First-principles data

crystal & space group & system & method & remark & result \\
\hline
hafnium oxide & Pca2$_{1}$, #29 & Ti incorporated on the Hf sublattice, charge +1, spin 1/2, about C1 symmetry, nucleus: Ti with 7 O at 1.89 to 2.26 Å, part of the defect, 2.14 Å from the atom with the most spin & r2SCAN on HSE06 geometries & a lower, rearranged state exists; the electron may be partly the host's own & net unpaired spin inside the atomic Voronoi polyhedron -0.034 electrons \\
4H-silicon carbide & - & Mg-P pair (Mg$_{\mathrm{Si}}$–P$_{\mathrm{C}}$), 4H polytype, charge +1, spin 1, on the quasi-cubic site of C and the quasi-cubic site of Si, about Cs symmetry, nucleus: Si with 4 C at 1.86 to 1.92 Å, 1.89 Å from the atom with the most spin, mean of 2 alike & PBEsol on HSE06 geometries & - & net unpaired spin inside the atomic Voronoi polyhedron 0.013 electrons \\
diamond cubic Si & Fd-3m & Au on Si's site next to Ga on Si's site, charge 0, spin 1, about C3v symmetry, nucleus: Si with 4 Si at 2.35 to 2.36 Å, 7.72 Å from the atom with the most spin, mean of 6 alike & hybrid DFT (HSE06) & the ground state is unsure & net unpaired spin inside the atomic Voronoi polyhedron 0.013 electrons; s-orbital spin population in the atom's PAW sphere 0.001 electrons; spin-up minus spin-down p occupation in the atom's PAW sphere 0.005 electrons; d-orbital spin population in the atom's PAW sphere 0.001 electrons \\
A-lanthanum oxide & - & Zr-O pair (Zr$_{\mathrm{La}}$–O$_{\mathrm{i}}$), charge +2, spin 1/2, about C1 symmetry, nucleus: La with 7 O at 2.34 to 2.74 Å, 4.76 Å from the atom with the most spin & PBEsol on HSE06 geometries & - & net unpaired spin inside the atomic Voronoi polyhedron 0.004 electrons \\